First-principles data

Task: estimate the r2SCAN with HSE06 band edges result for BaCo on amorphous ZrO2 (remark: a learned potential made the glass; doubtful).
Answer: Schottky barrier to the valence band 4.36 eV

Task: estimate the r2SCAN+rVV10 result for rock-salt MgO(100)/cubic CsPbBr3(100).
Answer: interfacial work of separation 0.393 J/m^2, shortest interatomic distance across the interface 2.99 Å and interface dipole 0.183 eV

Task: estimate the r2SCAN+rVV10 result for P63/mmc Ti(0001) on C2/c CaGa4O7(110), fit 2 (remark: this method failed a lab check: work of separation).
Answer: interfacial work of separation 3.14 J/m^2

Task: estimate the r2SCAN+rVV10 result for hexagonal Nb4AlC3(0001)/tetragonal RbN3(100) (remark: this method failed a lab check: work of separation).
Answer: interfacial work of separation 1.76 J/m^2

Q: What does r²SCAN give for rutile NbO2?
A: The density is 5.87 g/cc, the energy relative to competing phases is 51 meV atom⁻¹, the energy of cohesion is 6.78 eV atom⁻¹ and the electronic DOS g(EF) is 0.48 per eV per atom.
Measurements on it find a density of 5.9 g/cm³ (rutile type). Measurements on NbO2 (tetragonal, I41/a) find a cohesive energy of 6.9272 eV per atom (0 K).

Task: estimate the r2SCAN+rVV10 with HSE06 band edges result for trigonal TiTe2(0001) on cubic LiI(111) (remark: this method failed a lab check: a barrier's change between two metals on one substrate).
Answer: Schottky barrier to the conduction band 4.24 eV and Schottky barrier to the valence band 0.720 eV

Task: estimate the r2SCAN+rVV10 result for cubic HfN(100)/rhombohedral AgInO2(01-12).
Answer: shortest interatomic distance across the interface 2.04 Å and interface dipole -2.08 eV

Q: What does r2SCAN+rVV10 with HSE06 band edges give for rhombohedral NaRhO2(0001)/trigonal ZrS2(0001)?
A: The VBO (film − the substrate) is 0.282 eV and the CBO (film − the substrate) is 1.86 eV.

Q: What does r2SCAN+rVV10 give for the Au(111)–SrSnO3(001) (orthorhombic perovskite structure) interface?
A: The equilibrium interface separation deq is 2.17 Å.

Q: What does r2SCAN+rVV10 give for P42/nmc ZrO2(001) on Fm-3m LiF(100), fit 2?
A: The interfacial work of separation is 0.538 J/m^2, the shortest interatomic distance across the interface is 1.89 Å and the interface dipole is 1.01 eV.

Q: What does r2SCAN+rVV10 with HSE06 band edges give for monoclinic LaNbO4(010)/cubic Cu3NbS4(110)?
A: The VBO (film − the substrate) is -2.82 eV and the CBO (film − the substrate) is -0.135 eV.

Task: estimate the r2SCAN+rVV10 with HSE06 band edges result for monoclinic Y2GeO5(110)/triclinic HfZrO4(110) [baddeleyite (110)].
Answer: VBO (film − the substrate) -0.412 eV and CBO (film − the substrate) 0.0819 eV

Q: What does r2SCAN+rVV10 give for the Zn(0001)–MgO(001) (rock salt structure) interface (remark: this method failed a lab check: a work of adhesion's change between two substrates)?
A: The interfacial work of separation is 0.580 J/m^2, the metal–substrate work of adhesion Wa (not exceeding 2σ_metal) is 0.585 J/m^2 and the equilibrium wetting angle θeq is 89.3 deg.

Task: estimate the r2SCAN+rVV10 result for trigonal CaCd2As2(10-11)/cubic Mg3NF3(100).
Answer: interfacial work of separation 0.720 J/m^2, shortest interatomic distance across the interface 2.40 Å and interface dipole 0.901 eV

Task: estimate the r2SCAN+rVV10 result for the Ni(001)–CdF2(111) (fluorite structure) interface (remark: this method failed a lab check: a work of adhesion's change between two substrates).
Answer: interfacial work of separation 1.05 J/m^2, metal–substrate work of adhesion Wa (not exceeding 2σ_metal) 1.05 J/m^2 and equilibrium wetting angle θeq 130 deg

Q: What does r2SCAN+rVV10 with HSE06 band edges give for Pbcn W2C(101) on Pbam PbZrO3(011) (remark: this method failed a lab check: a barrier's change between two metals on one substrate)?
A: The Schottky barrier to the conduction band is 1.23 eV and the Schottky barrier to the valence band is 2.30 eV.

Task: estimate the r2SCAN+rVV10 with HSE06 band edges result for Cmcm CsCuO(100) on Fm-3m HfO2(110).
Answer: VBO (film − the substrate) 2.17 eV and CBO (film − the substrate) -1.08 eV

Task: estimate the r2SCAN+rVV10 result for I-42d ZnGeAs2(100) on Fd-3m Si(110), fit 3.
Answer: interfacial work of separation 1.82 J/m^2, shortest interatomic distance across the interface 2.38 Å and interface dipole -0.777 eV

Task: estimate the r2SCAN+rVV10 result for CdPSe3 on ZrNCl.
Answer: interlayer binding energy per unit area 12.1 meV Å⁻², interface spacing 3.45 Å and interface dipole 0.0383 eV

Q: What does r2SCAN+rVV10 give for Ni(111) on Sc2O3(110) (bixbyite structure)?
A: The equilibrium interface separation deq is 1.74 Å.

Q: What does r2SCAN+rVV10 give for MAX-phase Ti2AlN(0001)/cubic AlP(111)A (remark: this method failed a lab check: work of separation)?
A: The interfacial work of separation is 3.00 J/m^2.

Q: What does r2SCAN+rVV10 with HSE06 band edges give for cubic Mg2Ge(110)/cubic Si(110), coincidence cell 4?
A: The VBO (film − the substrate) is 0.313 eV and the CBO (film − the substrate) is -0.382 eV.

Q: What does r2SCAN+rVV10 give for I4/mmm In(110) on I4/mcm Mo5Si3(110)?
A: The interfacial work of separation is 2.40 J/m^2, the shortest interatomic distance across the interface is 2.83 Å and the work function of the film minus that of the substrate is -0.384 eV.

Task: estimate the r2SCAN+rVV10 with HSE06 band edges result for orthorhombic CaB2O4(101)/orthorhombic SiSe2(010).
Answer: VBO (film − the substrate) -2.29 eV and CBO (film − the substrate) 2.28 eV

Q: What does r2SCAN+rVV10 with HSE06 band edges give for orthorhombic CsCuO(110)/rhombohedral CuInO2(01-12)?
A: The VBO (film − the substrate) is -0.298 eV and the CBO (film − the substrate) is 0.202 eV.

Task: estimate the r2SCAN+rVV10 with HSE06 band edges result for P63/mmc GaS(0001) on P63/mmc MoTe2(0001), fit 2.
Answer: VBO (film − the substrate) -0.940 eV and CBO (film − the substrate) 0.129 eV

Q: What does r2SCAN+rVV10 give for Im-3m V(100) on Cmcm InBr(010), fit 2?
A: The shortest interatomic distance across the interface is 2.57 Å and the interface dipole is 0.452 eV.

Task: estimate the r2SCAN+rVV10 result for BN on BiTeI.
Answer: interlayer binding energy per unit area 12.6 meV Å⁻², interface spacing 3.57 Å and interface dipole -0.114 eV

Q: What does DD-r2SCANH with spin-orbit coupling give for BaZrN2 (P4/nmm)?
A: The minimum direct energy gap less the fundamental gap with the dielectric-dependent hybrid DD-r²SCANH is 0.00 eV.

Q: What does r2SCAN+rVV10 give for hexagonal C(0001)/tetragonal TaTe4(100)?
A: The interfacial work of separation is 0.271 J/m^2, the shortest interatomic distance across the interface is 3.54 Å and the work function of the film minus that of the substrate is -0.488 eV.

Q: What does dielectric-dependent PBE0 give for amorphous Ta2Zr2O9 on 4H-SiC (remark: a learned potential made the glass)?
A: The theoretical forbidden gap width of the dielectric is 5.55 eV.

Task: estimate the r²SCAN result for Y3Zr2N4 (C2/m, monoclinic).
Answer: net magnetization 0.00 μ_B/atom